amorphous In2O3, O atom (neighbours In at 2.05 Å (which has 4 O), In at 2.12 Å (6 O), In at 2.20 Å (5 O); 2.12 Å from the defect) at an O vacancy (charge +2; the missing O was bonded to 4 In; nearest metals In at 2.2 Å, In at 2.5 Å, In at 2.9 Å, In at 3.0 Å and In at 3.6 Å), 1 eV broadening, energy scale calibrated to ZnO's measured peak; r²SCAN with a full core hole (remark: not checked against measurements; a learned potential made the glass); peak cross-section of the O K-edge absorption (1st of 3 peaks): 1.09 Mb; peak cross-section of the O K-edge absorption (2nd of 3 peaks): 0.69 Mb; peak cross-section of the O K-edge absorption (3rd of 3 peaks): 0.43 Mb
amorphous In-Ga-Zn-O (In:Ga:Zn = 2:1:1), O atom (neighbours Ga at 1.92 Å (which has 5 O), In at 2.02 Å (5 O), In at 2.03 Å (6 O); 3.75 Å from the defect) at an O vacancy (charge 0; the missing O was bonded to 2 In, 1 Ga and 1 Zn; nearest metals Zn at 1.4 Å, In at 2.3 Å, In at 2.4 Å, Ga at 2.4 Å and Zn at 3.5 Å), spectral broadening 1 eV, measured ZnO peak used as the energy calibration standard; LAK with a full core hole on r²SCAN geometries (remark: not checked against measurements; a learned potential made the glass; it may ionize in a larger cell); peak cross-section of the O K-edge absorption (1st of 4 peaks): 0.81 Mb; peak cross-section of the O K-edge absorption (2nd of 4 peaks): 0.75 Mb; peak cross-section of the O K-edge absorption (3rd of 4 peaks): 0.45 Mb; peak cross-section of the O K-edge absorption (4th of 4 peaks): 0.41 Mb
amorphous InGaZnO4 of low density (5.24 g/cm³), O atom (neighbours Ga at 1.89 Å (which has 4 O), Zn at 1.94 Å (4 O), In at 2.17 Å (5 O), Zn at 2.21 Å (4 O)), defect-free, quenched sample 1, 1 eV broadening, energy scale calibrated to ZnO's measured peak; r²SCAN with half a core hole (remark: not checked against measurements; a learned potential made the glass); peak cross-section of the O K-edge absorption (the only peak): 1.69 Mb
amorphous In-Ga oxide (In:Ga = 3:1), O atom (neighbours Ga at 1.86 Å (which has 4 O), Ga at 1.90 Å (4 O), In at 2.14 Å (6 O)), defect-free, quenched sample 1, 1 eV broadening, energy scale calibrated to ZnO's measured peak; LAK with a full core hole on r²SCAN geometries (remark: not checked against measurements; a learned potential made the glass); peak cross-section of the O K-edge absorption (1st of 3 peaks): 1.24 Mb; peak cross-section of the O K-edge absorption (2nd of 3 peaks): 0.72 Mb; peak cross-section of the O K-edge absorption (3rd of 3 peaks): 0.32 Mb
amorphous In-Ga-Zn oxide (In:Ga:Zn = 3:1:2), O atom (neighbours Zn at 1.95 Å (which has 4 O), In at 2.03 Å (5 O), In at 2.09 Å (5 O)), defect-free, quenched sample 4, rearranged to a lower form, 1 eV broadening, energy scale calibrated to ZnO's measured peak; r²SCAN with half a core hole (remark: not checked against measurements; a learned potential made the glass); peak cross-section of the O K-edge absorption (1st of 4 peaks): 0.99 Mb; peak cross-section of the O K-edge absorption (2nd of 4 peaks): 1.16 Mb; peak cross-section of the O K-edge absorption (3rd of 4 peaks): 0.58 Mb; peak cross-section of the O K-edge absorption (4th of 4 peaks): 0.52 Mb
amorphous In-Ga-Zn-O (In:Ga:Zn = 10:1:1), O atom (neighbours In at 2.19 Å (which has 6 O), In at 2.20 Å (5 O), In at 2.25 Å (6 O)), quenched structure 4, no defects, broadening of 1 eV, energy axis shifted so the ZnO peak matches experiment; LAK with a full core hole on r²SCAN geometries (remark: not checked against measurements; a learned potential made the glass); peak cross-section of the O K-edge absorption (1st of 2 peaks): 1.35 Mb; peak cross-section of the O K-edge absorption (2nd of 2 peaks): 0.60 Mb
amorphous In-Ga-Zn oxide (In:Ga:Zn = 4:1:1), O atom (neighbours In at 2.05 Å (which has 6 O), In at 2.11 Å (6 O), In at 2.15 Å (6 O)), defect-free, quenched sample 4, 1 eV broadening, energy scale calibrated to ZnO's measured peak; LAK with a full core hole on r²SCAN geometries (remark: not checked against measurements; a learned potential made the glass); peak cross-section of the O K-edge absorption (1st of 4 peaks): 0.75 Mb; peak cross-section of the O K-edge absorption (2nd of 4 peaks): 0.74 Mb; peak cross-section of the O K-edge absorption (3rd of 4 peaks): 0.70 Mb; peak cross-section of the O K-edge absorption (4th of 4 peaks): 0.39 Mb
amorphous In-Ga-Zn-O (In:Ga:Zn = 1:3:6), O atom (neighbours Ga at 1.90 Å (which has 3 O), Ga at 1.90 Å (4 O), Zn at 2.01 Å (4 O); 2.37 Å from the defect) at an O vacancy (charge 0; the missing O was bonded to 1 Ga and 3 Zn; nearest metals Zn at 2.1 Å, Zn at 2.1 Å, Zn at 2.5 Å, Ga at 2.6 Å and Ga at 3.1 Å), spectral broadening 1 eV, measured ZnO peak used as the energy calibration standard; r²SCAN with half a core hole (remark: not checked against measurements; a learned potential made the glass); peak cross-section of the O K-edge absorption (1st of 2 peaks): 1.16 Mb; peak cross-section of the O K-edge absorption (2nd of 2 peaks): 0.57 Mb
amorphous In-Ga-Zn oxide (In:Ga:Zn = 1:1:2), O atom (neighbours Zn at 1.92 Å (which has 5 O), Zn at 1.98 Å (5 O), Zn at 2.01 Å (4 O), In at 2.19 Å (5 O)), defect-free, quenched sample 3, 1 eV broadening, energy scale calibrated to ZnO's measured peak; r²SCAN with half a core hole (remark: not checked against measurements; a learned potential made the glass); peak cross-section of the O K-edge absorption (1st of 4 peaks): 0.91 Mb; peak cross-section of the O K-edge absorption (2nd of 4 peaks): 0.88 Mb; peak cross-section of the O K-edge absorption (3rd of 4 peaks): 1.14 Mb; peak cross-section of the O K-edge absorption (4th of 4 peaks): 0.91 Mb
amorphous In-Ga-Zn oxide (In:Ga:Zn = 4:2:3), O atom (neighbours Ga at 1.93 Å (which has 5 O), Zn at 2.02 Å (5 O), In at 2.24 Å (6 O), In at 2.26 Å (6 O)), defect-free, quenched sample 2, 1 eV broadening, energy scale calibrated to ZnO's measured peak; r²SCAN with half a core hole (remark: not checked against measurements; a learned potential made the glass); peak cross-section of the O K-edge absorption (1st of 2 peaks): 0.96 Mb; peak cross-section of the O K-edge absorption (2nd of 2 peaks): 1.12 Mb
amorphous In-Ga-Zn oxide (In:Ga:Zn = 3:1:1), O atom (neighbours Ga at 1.84 Å (which has 5 O), In at 2.08 Å (6 O), In at 2.14 Å (6 O)), defect-free, quenched sample 1, 1 eV broadening, energy scale calibrated to ZnO's measured peak; r²SCAN with half a core hole (remark: not checked against measurements; a learned potential made the glass); peak cross-section of the O K-edge absorption (the only peak): 1.14 Mb
amorphous In-Ga-Zn-O (In:Ga:Zn = 1:2:1), O atom (neighbours In at 2.07 Å (which has 6 O), In at 2.09 Å (6 O), In at 2.12 Å (5 O)), quenched structure 1, no defects, broadening of 1 eV, energy axis shifted so the ZnO peak matches experiment; LAK with a full core hole on r²SCAN geometries (remark: not checked against measurements; a learned potential made the glass); peak cross-section of the O K-edge absorption (1st of 3 peaks): 1.05 Mb; peak cross-section of the O K-edge absorption (2nd of 3 peaks): 0.80 Mb; peak cross-section of the O K-edge absorption (3rd of 3 peaks): 0.44 Mb